{"formula": "PtPdIn", "sg": "#12", "xc": "vdW-DF", "density of states within about 0.4 eV of the Fermi level [states/eV per atom]": 0.355}
{"formula": "ZrSi2O6", "sg": "#15", "case": "(001) face, 10.2 Å thin film", "xc": "DFT-HSE06", "electron affinity [eV]": 2.29}
{"formula": "gamma′-Ni3Al", "sg": "Pm-3m", "case": "Sb substituting for Al, 1 in 8", "xc": "DFT-PBEsol", "lattice constant a [Å]": 3.540, "mean distance from the doped site to its 12 nearest neighbours [Å]": 2.551, "change in volume per atom [%]": 1.773}
{"formula": "Sc4TiN4", "sg": "I4/m", "case": "(100) surface, 13.9 Å film", "xc": "DFT-PBEsol", "density of states within about 0.2 eV of the Fermi level [states/eV per atom]": 0.450}
{"formula": "Ca4Y7PbO16", "sg": "C2/m", "case": "far pair", "xc": "DFT-HSE06", "calculated widest gap near the Fermi level [eV]": 2.707, "calculated gap between filled and empty levels [eV]": 2.707, "interaction energy of the pair (negative for attraction) [eV]": -0.856}
{"formula": "GeSe2", "sg": "#122", "case": "magnesium incorporated on the germanium sublattice (Mg_Ge), 1 of 16 replaced", "xc": "DFT-PBEsol", "substitution energy [eV]": 0.30}
{"formula": "Na2NiPbO4", "sg": "#10", "case": "fluorine incorporated on the oxygen sublattice (F_O) (next to 3 Na, 2 Ni and 1 Pb), 12.5% F substitution", "xc": "mBJ", "remark": "doubtful: the moment doesn't fit the electron count, so bands are partly filled on this k-mesh", "net spin moment of the cell [μB]": 3.952, "largest spin moment on one atom [μB]": 1.804}
{"formula": "ordered Bi2S0.5TeSe1.5", "sg": "#8", "xc": "HSE06+D3", "mean distance from Te to its 3 nearest neighbours [Å]": 3.101, "mean distance from Se to its 3 nearest neighbours [Å]": 2.929}
{"formula": "CsRbAuCl", "sg": "#160", "case": "(11-20) face, 14.4 Å thin film", "xc": "DFT-r2SCAN", "ionization potential [eV]": 4.67}
{"formula": "TaV2Ir3Rh3Co3", "sg": "#2", "xc": "BLYP", "density of states within about 0.4 eV of the Fermi level [states/eV per atom]": 0.900}
{"formula": "BiTeO4", "sg": "#9", "case": "neutral oxygen-site vacancy (V_O) (site 8 of 8), 24-atom simulation cell", "xc": "HISS+SOC", "calculated widest gap near the Fermi level [eV]": 3.202, "calculated gap between filled and empty levels [eV]": 3.202}
{"formula": "Pb2SnSSe2", "sg": "Imm2", "case": "(100) surface, 4.2 Å film", "xc": "SCAN", "calculated smallest direct gap [eV]": 1.791}
{"formula": "NbW3S4Se4", "sg": "#187", "case": "neutral tungsten-on-selenium antisite (W_Se) (site 2 of 2), 36-atom simulation cell", "xc": "SCAN", "density of states within about 0.4 eV of the Fermi level [states/eV per atom]": 0.275}
{"formula": "TaNb4Si3", "sg": "#140", "xc": "DFT-PBEsol", "volume [Å³ per atom]": 15.7}
{"formula": "TaSi3Ge4", "sg": "#215", "xc": "RPA@r2SCAN", "energy of formation [eV per atom]": 0.43}
{"formula": "Ca3Ni7Si2", "sg": "#166", "xc": "DFT-PBEsol", "energy of formation [eV per atom]": -0.44}
{"formula": "Mg8In", "sg": "I4/mmm", "case": "neutral Mg vacancy (next to 1 In and 11 Mg), 27-atom cell, Mg-rich", "xc": "DFT-HSE06", "remark": "doubtful: it includes the strain energy of another functional's geometry", "defect formation energy [eV]": 0.89}
{"formula": "Pt4Ag", "case": "(101)-oriented film, t_film ≈ 10 Å, surface ∥ parent {531}_cubic, outermost Pt → Ni", "xc": "BEEF-vdW", "net moment [μB per atom]": 0.23}
{"formula": "CrB-type NbB", "sg": "Cmcm", "case": "(100) surface, 4.9 Å film", "xc": "DFT-HSE06", "remark": "doubtful: it includes the strain energy of another functional's geometry", "surface energy [J/m²]": 4.18}
{"formula": "VSe2", "sg": "P-6m2", "case": "S substituting for Se (site 1 of 4), 1 in 24", "xc": "MS0", "density of states within about 0.4 eV of the Fermi level [states/eV per atom]": 0.162, "spin polarisation near the Fermi level [%]": 53.06, "net spin moment of the cell [μB]": 12, "largest spin moment on one atom [μB]": 1.190}
{"formula": "Ru3RhCo3", "sg": "#160", "case": "(11-20) face, 5.2 Å thin film", "xc": "DFT-PBEsol", "net moment [μB per atom]": 0.65}
{"formula": "In4AlGaP2Bi4", "sg": "C222", "xc": "SevenNet-l3i5 (machine-learned potential)", "transverse speed of sound in a polycrystal [km/s]": 1.494, "elastic Debye temperature [K]": 155.6}
{"formula": "CaP4", "sg": "#14", "xc": "DFT-HSE06", "shortest distance between two atoms [Å]": 2.167}
{"formula": "Zr2Ta2MoC5", "sg": "#44", "case": "selenium incorporated on the carbon sublattice (Se_C) (site 2 of 5), 1 of 15 replaced", "xc": "DFT-r2SCAN", "lattice constant a [Å]": 3.236, "lattice constant b [Å]": 4.622, "lattice constant c [Å]": 16.24, "mean distance from the doped site to its 6 nearest neighbours [Å]": 2.574, "change in volume per atom [%]": 4.408}